We ran r²SCAN on Zn5S2Te3 (Imm2) and found that its density is 5.208 g/cm³, its mean distance to the nearest neighbour is 2.454 Å, its lattice constant a is 4.127 Å, its lattice constant b is 20.73 Å, its lattice constant c is 5.768 Å and its mean distance from the Zn site to its 4 nearest neighbours is 2.528 Å.

We ran r²SCAN on cubic BaWO3 (Pm-3m) and found that its density is 9.283 g/cm³, its mean distance to the nearest neighbour is 2.188 Å, its lattice constant a is 4.042 Å and its mean distance from the W site to its 6 nearest neighbours is 2.021 Å.

We ran r²SCAN on tetragonal RbBa2SbO (P4/mmm) and found that its density is 5.155 g/cm³, its mean distance to the nearest neighbour is 2.941 Å, its lattice constant a is 5.432 Å, its lattice constant c is 5.435 Å and its mean distance from the Rb site to its 2 nearest neighbours is 2.718 Å.

When rhombohedral ZnB2GeO6 (R-3) is calculated with r²SCAN, the density is 4.859 g/cm³, the mean distance to the nearest neighbour is 1.503 Å, the lattice constant a is 4.586 Å, the lattice constant c is 14.39 Å and the mean distance from the Zn site to its 6 nearest neighbours is 2.125 Å.

We ran HSE06 on Ba2InPO6 (Fm-3m) (+2.25% biaxial strain in the (001) plane) and found that its density is 6.831 g/cm³, its mean distance to the nearest neighbour is 2.003 Å, its shortest distance from Ba to its first shell of neighbours is 2.803 Å, its longest distance from Ba to its first shell of neighbours is 2.855 Å and its strain normal to the (001) plane is -1.831 %.

As measured, CaCu (α, Pnma) has a density of 3.52 g/cm³ (X-ray diffraction). We ran r²SCAN on orthorhombic CaCu (Cmcm) and found that its density is 3.646 g/cm³, its mean distance to the nearest neighbour is 2.711 Å, its lattice constant a is 4.189 Å, its lattice constant b is 10.66 Å, its lattice constant c is 4.229 Å and its mean distance from the Ca site to its 6 nearest neighbours is 3.067 Å.

We ran r²SCAN on cubic MgRh2Zn (Fm-3m) and found that its density is 8.803 g/cm³, its mean distance to the nearest neighbour is 2.626 Å, its lattice constant a is 6.064 Å and its mean distance from the Zn site to its 8 nearest neighbours is 2.626 Å.

When monoclinic Mg4Cu3AgAl4 (P2/m) is calculated with r²SCAN, the density is 4.305 g/cm³, the mean distance to the nearest neighbour is 2.659 Å, the lattice constant a is 5.226 Å, the lattice constant b is 5.240 Å, the lattice constant c is 7.095 Å and the β of the conventional cell is 91.03 °.